First-principles data

- RuSbAs (space group P2_1/c): r²SCAN+rVV10 G 102 GPa, Young's modulus (Y) 248 GPa
- Sc3TiPt4 intermetallic (space group Im-3m): PBEsol G 38 GPa, Young's modulus (Y) 107 GPa
- Ba2OSe (space group P3_121): r²SCAN+rVV10 G 9 GPa, Young's modulus (Y) 24 GPa
- W3Si4O8S6 (space group P-1): r²SCAN+rVV10 G 36 GPa, Young's modulus (Y) 92 GPa
- Fe8O9 (iron oxide) (space group P-1): r²SCAN+U G 68 GPa, Young's modulus (Y) 178 GPa
- CuAlSi2P4 (space group I-4): r2SCAN G 62 GPa, Young's modulus (Y) 156 GPa
- YSiHBrF3 (space group Pm): r2SCAN G 12 GPa, Young's modulus (Y) 30 GPa
- Se2S (space group C2): r²SCAN+rVV10 G 10 GPa, Young's modulus (Y) 26 GPa
- LaBi3Ge3Se3S9 (space group R3c): r2SCAN G 23 GPa, Young's modulus (Y) 57 GPa
- La2NiO4 (lanthanum nickel oxide) (space group P4_2/ncm): r²SCAN+U G 53.9 GPa, Young's modulus (Y) 143 GPa
- AcBi2 intermetallic (space group Cmce): r²SCAN+rVV10 G 22 GPa, Young's modulus (Y) 58 GPa
- RhTaO4 (rhodium tantalum oxide) (space group I4_1md): r2SCAN G 94.1 GPa, Young's modulus (Y) 251 GPa
- hafnium titanate (space group I4_1/amd): r²SCAN+U G 49 GPa, Young's modulus (Y) 137 GPa
- CdZnInOF5 (space group Pna21): r²SCAN+rVV10 G 24 GPa, Young's modulus (Y) 63 GPa
- ScOF (space group P21/m): r2SCAN G 65 GPa, Young's modulus (Y) 168 GPa
- K2HfO3 (potassium hafnium oxide) (space group Cmc2_1): r2SCAN G 25 GPa, Young's modulus (Y) 64 GPa